Computed values

Na3LiS4 (space group P-6m2), (11-20) surface, 4.3 Å film
functional: vdW-DF
calculated minimum direct band gap: 1.828 eV

tetragonal YSc2InN4 (space group I4/mmm)
functional: PET-OMAD-S (machine-learned potential)
formation energy: -1.39 eV atom⁻¹